L12 AuCu$_3$ / DFT-r2SCAN / mass per unit volume 12.36 g/cm³ / energy relative to competing phases -14 meV atom⁻¹ / atomisation energy per atom 3.82 eV/atom / electronic DOS g(E$_F$) 0.26 per eV per atom
Si2O(SO4)3 (space group P63/m) / DFT-r2SCAN / mass per unit volume 2.13 g/cm³ / atomisation energy per atom 4.80 eV/atom
Ba$_8$Mn$_{13}$O$_{40}$Pd$_3$ (space group #10) / DFT-HSE06 / mass per unit volume 5.57 g/cm³
RhSc$_2$Si$_2$ (space group #12) / DFT-r2SCAN / mass per unit volume 4.86 g/cm³ / energy relative to competing phases 18 meV atom⁻¹ / atomisation energy per atom 5.61 eV/atom / electronic DOS g(E$_F$) 0.50 per eV per atom
CoO$_5$ScSr (space group #15) / r2SCAN+U / mass per unit volume 3.96 g/cm³ / energy relative to competing phases 212 meV atom⁻¹
berlinite AlO$_4$P / DFT-PBE / mass per unit volume 2.46 g/cm³ / energy relative to competing phases 9 meV atom⁻¹ / atomisation energy per atom 5.85 eV/atom; vs measured: density 2.566 g/cm³ (trigonal, 293 K)
Br$_6$CrFeRb$_2$ (space group #9) / r2SCAN+U+rVV10 / mass per unit volume 4.23 g/cm³ / energy relative to competing phases 14 meV atom⁻¹
As$_4$CeMg$_4$ (space group #12) / DFT-PBE / mass per unit volume 3.95 g/cm³ / energy relative to competing phases 84 meV atom⁻¹ / atomisation energy per atom 3.18 eV/atom